tetragonal VNi4P2 [No. 136] was studied in DFT (r2SCAN), where its average volume of vanadium atoms by Bader partitioning equals 10.6 Å3, its average volume of nickel atoms by Bader partitioning equals 10.5 Å3 and its average volume of phosphorus atoms by Bader partitioning equals 13.9 Å3.
triclinic C9H9FN2O [No. 2] was studied in r2SCAN+rVV10, where its electric field gradient V_zz at O equals -14.2 ×10²¹ V/m², its asymmetry parameter of the electric field gradient at O equals 0.24, its absolute value of eQV_zz/h at the oxygen nucleus equals 8.80 MHz, its highest zero-field quadrupole resonance frequency of the O nuclei equals 2.61 MHz, its electric field gradient V_zz at F equals 27.1 ×10²¹ V/m² and its asymmetry parameter of the electric field gradient at F equals 0.15.